Computed values

[r²SCAN+rVV10] Cu2MgSnTe4 in I-42m, No. 121: crystal density = 5.49 g/cc, signed distance to the hull of all other phases (positive above) = 28 meV/atom, cohesive energy Ec = 3.30 eV atom⁻¹